| compound | symmetry | case | functional | remark | substitutional energy [eV] |
|---|---|---|---|---|---|
| SnGe | #8 | antimony on the germanium site (site 1 of 5), sublattice concentration 1/15 | MACE-MPA-0 (machine-learned potential) | - | 0.04 |
| CdZnSe₂ | #156 | iodine on the selenium site (next to 3 Cd and 1 Zn), sublattice concentration 1/18 | PBE | - | 1.19 |
| MgZn₃O₄ | #156 | nitrogen on the oxygen site (site 4 of 4), sublattice concentration 1/16 | r2SCAN | - | 5.06 |
| Sn₂Si | #74 | arsenic on the tin site (next to 4 Sn), sublattice concentration 1/20 | r2SCAN | - | 0.02 |
| C14 CaMg₂ | - | lanthanum on the calcium site, sublattice concentration 1/12 | PET-MAD-S 1.6 (machine-learned potential) | - | -0.24 |
| CdS | Imm2 | Mn substituting for Cd, under -1% of biaxial strain in the (110) plane, 1 in 16 | RPBE | - | -0.20 |
| Zr₃TiN₄ | #123 | chlorine on the nitrogen site (next to 1 Ti and 5 Zr), sublattice concentration 1/16 | PBEsol | - | 4.34 |
| Zn₆S₅Te | #156 | aluminum on the zinc site (site 2 of 6), sublattice concentration 1/18 | PET-OMat-S (machine-learned potential) | - | 0.38 |
| Si₃CGe₂ | #156 | boron on the carbon site, 1 in every 4, with +2.25% equibiaxial strain parallel to (0001) in the ordered crystal's frame | PET-OMAD-S (machine-learned potential) | - | -1.16 |
| Ca₂Si₃C | #155 | boron on the carbon site, sublattice concentration 1/4 | PBE | - | -1.16 |
| ScTaC₂ | #166 | boron on the carbon site, sublattice concentration 1/14 | r2SCAN | - | 1.38 |
| Si₂CGe | #156 | boron on the silicon site (4-fold site), sublattice concentration 1/18 | PBEsol | - | -0.93 |
| Sc₄InAl₂GaN₈ | #10 | zinc on the aluminum site, sublattice concentration 1/4 | PW91 | doubtful: it includes the strain energy of another functional's geometry | 3.42 |
| Ge₄SiC | #156 | gallium on the germanium site (site 4 of 4), sublattice concentration 1/16 | SevenNet-0 (machine-learned potential) | - | 0.13 |
| Al4Se3S | P3m1 | Ge substituting for Al (site 4 of 4), 1 in 16 | r2SCAN+D3(BJ)-ATM | doubtful: it includes the strain energy of another functional's geometry | 2.01 |
| wurtzite GaAs | P63mc | Sn substituting for Ga, 1 in 24 | LDA | doubtful | 1.19 |
| Y₃C₂I | #164 | phosphorus on the carbon site, sublattice concentration 1/8 | PBE | - | -2.14 |
| Ge3Si13 | P1 | Ga substituting for Si (site 4 of 13), 1 in 26 | r2SCAN | - | 0.51 |
| antifluorite dirubidium telluride | - | phosphorus on the tellurium site, sublattice concentration 1/8 | PBEsol | - | 3.15 |
| Ti₂CN | #166 | phosphorus on the carbon site, sublattice concentration 1/7 | SevenNet-l3i5 (machine-learned potential) | - | 0.85 |
| Nb2MoN3 | P-6m2 | B substituting for N (next to 3 Mo and 3 Nb), 1 in 12 | PBEsol | - | 0.50 |
| manganese aluminium boride MAB phase | - | molybdenum on the manganese site, sublattice concentration 1/10 | PBE | doubtful: it includes the strain energy of another functional's geometry | 0.46 |
| Cu₂HgBr₄ | #121 | bismuth on the mercury site, sublattice concentration 1/5 | LDA | doubtful: it relaxed to a cell whose proportions differ from the given one's by over 8% | 1.04 |
| SnSi₂CGe₂ | #156 | nitrogen on the carbon site, sublattice concentration 1/4 | r2SCAN | - | -0.62 |
| Si₂GeSn | #160 | aluminum on the silicon site (next to 1 Ge and 3 Sn), sublattice concentration 1/14 | r2SCAN+SOC | doubtful: it includes the strain energy of another functional's geometry | 0.47 |
| In4NP2Sb | P-4m2 | As substituting for P, 1 in 8 | PBE | - | 0.05 |
| TaAl3 | Cmmm | W substituting for Ta, 1 in 9 | PET-OMAD-S (machine-learned potential) | - | 0.62 |
| Ni2CuSn | Amm2 | Ge substituting for Sn (site 1 of 2), 1 in 8 | PET-MAD-S 1.6 (machine-learned potential) | - | -0.13 |
| Ge₉Si | #8 | gallium on the germanium site (site 3 of 9), sublattice concentration 1/27 | revPBE | doubtful: it includes the strain energy of another functional's geometry | 0.11 |
| B1 lead(II) selenide | - | antimony on the lead site, sublattice concentration 1/16 | MACE-MPA-0 (machine-learned potential) | - | 0.91 |
| TiSiO₄ (titanium orthosilicate) | #5 | gallium on the silicon site, sublattice concentration 1/6 | r2SCAN | doubtful: it includes the strain energy of another functional's geometry | 5.95 |
| Y₂CdS₄ | #141 | bismuth on the cadmium site, sublattice concentration 1/4 | PBEsol | - | 1.68 |